{"compound": "MgRh4Zn3 (11-20)", "space_group": "#166", "system": "6.4 Å slab", "method": "N12", "workfunction [eV]": 4.38}
{"compound": "MgVRu2 (1 1 0)", "space_group": "#123", "system": "6.3 Å slab", "method": "HISS", "workfunction [eV]": 4.44}
{"compound": "Ag4Al3", "system": "film, in (100) orientation,, approx. thickness: 11 Å, orientation: {211} (parent cubic basis), substitution: Hg for outermost Ag", "method": "N12", "workfunction [eV]": 4.20}
{"compound": "Pt2B", "space_group": "Pnnm", "system": "(010) surface, 11.2 Å film", "method": "r2SCAN meta-GGA", "workfunction [eV]": 5.08}